Computed values

Within DFT (LDA), PdC6 (P6/mmm) is found to have a theoretical electronic band gap of 0.00 eV. LS2 (Ccc2) was studied in DFT (PBE), where its theoretical electronic band gap equals 5.13 eV.